Q: What does r2SCAN+rVV10 give for Ca(SH)I in P6_3mc?
A: The formation energy relative to the convex hull is 15 meV atom⁻¹, the cohesion energy is 3.64 eV/atom, the calculated density is 3.08 g/cm^3 and the ΔH_f (incl. SOC) is -1.358 eV/atom.